Computed values

When the gas-phase ion-pair formation e⁻ + Te(iPr)F → TeF⁻ + iPr⁺ + e⁻ is calculated with ωB97M-V//ωB97X-D3(BJ) (remark: not checked against measurements), the thermodynamic energy threshold E_thr at 0 K is 7.26 eV.
When SiFClBr⁻(g) → SiFCl⁻(g) + Br(g) is calculated with ωB97M-V//ωB97X-D3(BJ) (remark: not checked against measurements), the E_diss at 0 K is 4.17 eV.
We ran r2SCAN ΔSCF on r2SCAN+rVV10 geometries on a surface Si atom (bonded to 2 Si and Ge; 0.9 Å below the surface's top heavy atom) of clean p(2×2)-reconstructed Si₀.₅Ge₀.₅(100) surface with asymmetric dimers (remark: one random arrangement of the alloy) and found that its initial-state contribution to the Si 2p3/2 core-level shift relative to the substrate peak is 0.39 eV.
We ran ωB97M-V/SMD//B3LYP-D4 with no outer waters on aqueous [In(C6H5O)(H2O)5]²⁺ (octahedral, singlet, ligand bound by 1 phenolic O; ligand, in any protonation state: phenolate) and found that its Wiberg bond order from In to the ligand's phenolic O is 0.52, its lowest In–O(H2O) WBI is 0.30 and its In–H₂O Wiberg bond order (highest value) is 0.31.
We ran DD-PBE0 on HSE06 geometries on the C-vacancy pair (C_Si–Va_N) in beta-silicon nitride (P6₃/m, hexagonal) (charge -2, spin 1/2, on the N site with 3 Si at a mean 1.74 Å, about C1 symmetry, nucleus: N with 1 C at 1.45 Å and 2 Si at 1.72 to 1.75 Å, 1.45 Å from the atom with the most spin) and found that its isotropic ¹⁴N hfcc is 0.59 MHz, its b(¹⁴N) in A∥ = a + 2b is 1.44 MHz, its C_Q(¹⁴N) is -3.46 MHz and its local spin population from Voronoi analysis is 0.035 electrons.
We ran RPBE on a single Co adatom on TiN(111) with 1 ML of O occupying the sites of the next N layer (remark: the same calculation in r2SCAN+rVV10 missed its lab check on barriers; an idealized termination) and found that its adatom migration barrier for hopping in the most favourable direction is 0.349 eV.
When the aqueous equilibrium [PbCl2(H2O)] + Cl⁻ ⇌ [PbCl3]⁻ + H2O is calculated with DLPNO-CCSD(T)/CBS//B3LYP-D4 plus ωB97M-V/SMD solvation with no outer waters (remark: the same calculation in ωB97M-V/SMD missed its lab check; the method's mean absolute error on like measurements is 9.5 log units), the log stability constant (log₁₀ K) at 25 °C is 7.5.
When an O atom (in O4Ru; bonded to Ru, and to 2 Si of the surface; O-Ru 2.26 Å, O-surface Si 1.65 to 1.72 Å; one of 2 alike) of reacted RuO4 (split into Ru (on Si) and 4 × O (on Si)) on Si(100)-(2×1), with one Cl on each dimer atom (coverage 0.85 per nm²) is calculated with r2SCAN ΔSCF on r2SCAN+rVV10 geometries (remark: not checked against measurements; other products may be lower; less sure, as electrons probably drifted into a level that the hole pulls down), the O 1s core-level shift with respect to Ru-bound O in gaseous RuO₄ is -1.94 eV and the screening contribution to the O 1s binding energy shift with respect to O bound to Ru in gaseous RuO₄ is -1.44 eV.
When the aqueous cleavage of the Si-N bond of Si(CH2SiH3)(OH)2-NHSiH3 (a cluster model of SiCN) by F⁻ (3 further explicit waters, etchant at 1 mol/L, associative path) is calculated with ωB97M-V/C-PCM//B3LYP-D4 (remark: this method missed its lab check; in ωB97M-V/SMD it lies below a neighboring minimum, so is no barrier from that side), the TS3 free energy vs. free reactants (H transfer with Si-N bond rupture, 25 °C) is 56.9 kJ mol⁻¹.
When the dissociation of Al(CH₃CH(CH₃)O)(CH₃)₂* into Al(CH₃)₂* and CH₃CH(CH₃)O* on Al-terminated γ-TiAl(110) is calculated with r2SCAN+rVV10//rev-vdW-DF2 (remark: this method puts whole depositions too far uphill; the slab's lower magnetic state isn't used), the ΔE of reaction with adsorbates at infinite separation is 0.60 eV.
We ran r2SCAN-D4//ωB97X-D3(BJ) on Cl-atom loss on electron ionization of gaseous InClI₂ (products: InI₂⁺ + Cl + 2 e⁻) (remark: not checked against measurements) and found that its thermodynamic energy threshold E_thr at 0 K is 11.04 eV.
When a C atom (bonded to O and 2 C) of intact adsorbed acetylacetone (enol) on Ir(111) with a quarter monolayer of O adsorbed at fcc hollows in a (2×2) pattern (at a coverage of 0.98/nm²) is calculated with RPBE ΔSCF on r2SCAN+rVV10 geometries (remark: not checked against measurements; a bond of the surface opens), the core-level C 1s binding-energy shift (relative to C bonded to O and 2 C in gaseous Hacac, 1.25, 1.43 and 1.50 Å from its heavy neighbours, after adding the adsorbate-free surface's work function) is -1.58 eV.
We ran RPBE//r2SCAN+rVV10 on the etch step *Al + *OH + HCl(g) + H2O(g) → *Al-Cl + H2O(g) + H2O(g) (HCl turning OH into H2O, with H2O as the proton's relay) on hydroxyl-terminated α-Al₂O₃(0001) with 15.3 bridging OH groups per nm² (in-plane supercell area: 1.37 nm2) (remark: not checked against measurements) and found that its overall reaction energy, separated reactants to separated products is 0.34 eV, its energy of the adsorbed products relative to the separated reactants, before desorption is -0.08 eV and its E_des,total (both gaseous products) is 0.43 eV.
We ran r2SCAN+rVV10//rev-vdW-DF2 on the decomposition of surface-bound CH₃CH(CH₃)NC(CH₃)NC(CH₂)CH₃ to surface-bound CH₃CH(CH₂)NC(CH₃)NC(CH₂)CH₃ and hydrogen adatom on Cu(111) (remark: not checked against measurements) and found that its ΔE of reaction with adsorbates at infinite separation is 0.54 eV.
We ran r2SCAN+rVV10 on pseudomorphic Ir on Os(0001) (2 monolayers) and found that its work function (WF) is 5.60 eV, its closest film–substrate contact to Os, first film layer is 2.68 angstrom, its average Bader charge of the first-layer atoms is -0.01 e, its absolute value of the Hirshfeld-projected spin moment per atom, top layer is 0.00 μ_B and its d-band center of the top layer relative to the Fermi level is -2.13 eV.
When Ga₀.₇₅Sc₀.₂₅N with 2.08% cation-site Lu doping in the layered-hexagonal (h-BN-type) phase, layers held planar (zero pressure, one Ga₃₅Sc₁₂LuN₄₈ SQS) is calculated with LDA (remark: not checked against measurements), the lattice parameter a is 3.401 angstrom and the c-axis lattice parameter is 4.521 angstrom.
When the gas-phase dissociation InH(OtBu) → In(OtBu) + H is calculated with PBE0-D3(BJ)//ωB97X-D3(BJ) (remark: not checked against measurements), the dissociation energy at 0 K is 0.89 eV.
When Sc-substituted Pbca ZrO₂ (antipolar orthorhombic), Sc/(all cations) = 12.5%, compensating O vacancy site fraction = 3.12% (zero pressure, one Zr₂₈Sc₄O₆₂ SQS) is calculated with r2SCAN+rVV10, the ECN of Sc is 6.4, the average length of bonds to Sc is 2.140 angstrom, the ECN of Zr is 6.6, the average length of bonds to Zr is 2.140 angstrom, the ECN of O is 3.4 and the average length of bonds to O is 2.141 angstrom.
When free-standing monolayer h-BN with a four-atom hole (one N and its three neighbours) whose 6 rim atoms are O-substituted, plus one adsorbed Mo atom is calculated with rev-vdW-DF2 on r2SCAN+rVV10 geometries (remark: the same calculation in r2SCAN+rVV10 missed its lab check; the top is a crossing of two electronic states), the energy of the transition state for crossing the sheet, with the free atom as zero is 0.41 eV and the energy difference between the penetration transition state and an adatom on the pristine sheet, positive if the transition state is higher is 0.66 eV.
When a Ga atom (bonded to 4 O; 3.75 Å from the defect) at interstitial H (charge -1; as H on metal; nearest metals In at 1.7 Å, In at 3.1 Å, In at 3.3 Å, Ga at 3.6 Å and Zn at 3.7 Å) in amorphous In-Ga-Zn-O (In:Ga:Zn = 3:1:2) is calculated with LAK on r2SCAN geometries (remark: such values missed their lab check; a learned potential made the glass; usually not the lowest form at this charge), the nuclear quadrupole coupling constant C_Q of ⁷¹Ga is 10.1 MHz.
We ran PBE0-D3(BJ)//ωB97X-D3(BJ) on the gas-phase ion-pair formation e⁻ + CoCl2(PMe3) → CoCl2⁻ + PMe3⁺ + e⁻ (remark: not checked against measurements) and found that its thermodynamic energy threshold E_thr at 0 K is 6.60 eV.
We ran r2SCAN on an In atom (with a share of the trapped electrons; neighbours O at 2.10, 2.13, 2.21 and 2.39 Å; nearest metal In at 2.90 Å; 1.77 Å from the defect) at an O vacancy holding one H (charge -1; as H on metal; the missing O was bonded to 2 In and 1 Ga; nearest metals In at 1.4 Å, In at 1.8 Å, Ga at 2.3 Å, Zn at 3.4 Å and Zn at 3.4 Å) in amorphous In-Ga-Zn-O (In:Ga:Zn = 1:3:2) (remark: a learned potential made the glass; metals trap two of the electrons, and in HSE06 such forms are almost never as stable as charge +1) and found that its n_s(defect) − n_s(no defect) within the same atom's sphere is 0.07.
When Al substituting for C (Al_C) in 4H-silicon carbide (P6₃mc, hexagonal) (4H polytype, charge +4, Cs symmetry, atom: the defect's Al, with 3 C and 5 Si as neighbours) is calculated with r2SCAN, the Einstein frequency along the stiffest axis (all other atoms fixed) is 463 cm^-1, the Einstein wavenumber along the intermediate principal axis (all other atoms fixed) is 425 cm^-1, the Einstein wavenumber along the softest principal axis (all other atoms fixed) is 262 cm^-1 and the Einstein frequency along the stiffest axis (all other atoms fixed, 96-site supercell, single k-point) is 465 cm^-1.
When Ni_1 on monolayer WSe₂ (without surface reaction) is calculated with rev-vdW-DF2 (remark: the same calculation in r2SCAN+rVV10 missed its lab check; the program warned about an electronic state), the −E_ads, relative to the free atom (positive for stable adsorption) is 2.79 eV.
We ran PBEsol on Cr-doped polar orthorhombic ZrO₂ (Pca2₁) with Cr on 6.25% of cation sites and charge-compensating vacancies on 1.56% of O sites (σ = 0, Zr₃₀Cr₂O₆₃ SQS (one configuration), homogeneous P reversal through Pbcm, O anions traversing the metal planes) (remark: the same calculation in r2SCAN+rVV10 missed its lab check; real films switch at far lower fields) and found that its theoretical intrinsic coercivity from the steepest slope of the polarization-reversal path, forward is 17.5 MV/cm and its intrinsic coercive field from the maximum slope of the switching path, backward is 17.1 MV/cm.
We ran r2SCAN on the 13 O atoms (those within 4 Å of the defect) at interstitial H (charge -1; as H on metal; nearest metals Ga at 1.6 Å, Zn at 2.6 Å, Zn at 2.9 Å, Zn at 3.0 Å and Zn at 3.0 Å) in amorphous In-Ga-Zn-O (In:Ga:Zn = 1:1:4) (remark: not checked against measurements; a learned potential made the glass; usually not the lowest form at this charge; without the cell's charged background, about 0.2 eV higher per unit of positive charge) and found that its mean initial-state ΔE_B(O 1s) relative to the same atoms with no defect is -0.05 eV.
When Ga substituting for Mo (Ga_Mo) in 2H-molybdenum disulfide (P6₃/mmc, hexagonal) is calculated with HSE06 (remark: a lower state may be missing; not checked against measurements), the (−1/−2) double acceptor level above the valence band is 0.92 eV and the (−1/−2) double acceptor level below the conduction band is 0.53 eV.
We ran B2GP-PLYP-D3(BJ)//ωB97X-D3(BJ) on the gas-phase ion-pair process e⁻ + Mo(PF₃)₅ → Mo(PF₃)₄⁺ + PF₃⁻ + e⁻ (remark: not checked against measurements) and found that its thermodynamic energy threshold E_thr at 0 K is 10.62 eV.
We ran optB88-vdW//rev-vdW-DF2 on the reaction SiCl2N(C(CH3)(NCH(CH3)2))(CH(CH3)2)* → SiClN(C(CH3)(NCH(CH3)2))(CH(CH3)2)* + Cl* on Si-terminated NiSi2(111) (remark: not checked against measurements) and found that its ΔE of reaction with adsorbates at infinite separation is -0.30 eV.
When the abstraction SiH₂Cl₂(g) + SiCl₃(g) → SiH₂Cl(g) + SiCl₄(g) is calculated with r2SCAN-D4//ωB97X-D3(BJ) (remark: the same calculation in ωB97M-V missed its lab check on activation energies), the activation enthalpy at 298 K relative to the separated reactants on the doublet surface is 55.7 kJ mol⁻¹.
We ran PBEsol on a random distribution of cobalt vacancies in CoSi (cobalt monosilicide) (P2₁3, cubic) (12% of Co sites, equivalent to 6.2 per 100 total lattice sites) and found that its typical Co–Co nearest-neighbor distance is 2.67 angstrom, its typical nearest-neighbor distance from Co to Si is 2.27 angstrom and its typical Si–Si nearest-neighbor distance is 2.66 angstrom.
When the reaction O-H* + Si(nPr)(OMe)3 → O-Si(nPr)(OMe)2* + MeOH (first ligand exchange) on a-SiO₂ with 4.1 OH/nm² (1.45 nm² simulation cell) is calculated with transition-state theory on r2SCAN+rVV10 (remark: this method missed its lab check on barriers; one patch of a glass that a learned potential made), the log10 k (s⁻¹) for barrier crossing from the adsorbed state, 100 °C is -5.9, the log10 k (s⁻¹) for barrier crossing from the adsorbed state, 200 °C is -2.0, the log10 k (s⁻¹) for barrier crossing from the adsorbed state, 300 °C is 0.5 and the log10 k (s⁻¹) for barrier crossing from the adsorbed state, 400 °C is 2.3.